Simulation summary

Formula & System & Functional & Remark & Standard free energy change ΔG° at 25 °C [kJ mol⁻¹] \\
\hline
aqueous conversion of [As(HO2)3(OH)3]⁻ (octahedral, singlet, ligand bound by 3 O, protonated at O ×3) to [AsO(HO2)3(OH)]⁻ (trigonal bipyramidal, singlet, ligand bound by 3 O, protonated at O ×3) & balanced by liquid water; ligand, in any protonation state: peroxide & ωB97M-V/SMD//B3LYP-D4 with no outer waters & not checked against measurements & 6.9 \\
aqueous conversion of [Ni(C6H4O2)(H2O)4] (octahedral, triplet, ligand bound by 2 phenolic O) to [Ni(C6H4O2)(H2O)3] (square pyramidal, triplet, ligand bound by 2 phenolic O) & balanced by liquid water; ligand, in any protonation state: catecholate & PBE0-D3(BJ)/SMD//B3LYP-D4 with no outer waters & not checked against measurements; a structure keeps a stray imaginary mode & 9.3 \\